Task: estimate the r2SCAN result for BaAu8Zn4 (space group I4/mmm).
Answer: ε_1 at 633 nm -19 and optical dielectric constant (imaginary part, 633 nm) 16

Q: What does r2SCAN give for Sr6In5Al (space group Cmmm)?
A: The dip position in the reflection spectrum is 570 nm and the R at the reflectance dip is 52 %.

Task: estimate the r2SCAN result for YScAl6 (space group P-6m2).
Answer: imaginary part of the interband dielectric function at 3 eV 23 and imaginary part of the interband dielectric function at 5 eV 8.1

Task: estimate the r2SCAN+rVV10 shifted to the HSE06 gap result for AlCl5 (space group Cm).
Answer: static refractive index n(0) 1.69, high-frequency dielectric constant 2.85, n(589 nm) 1.71, long-wavelength refractive-index anisotropy 0.238, 589 nm birefringence 0.263 and ν_d 38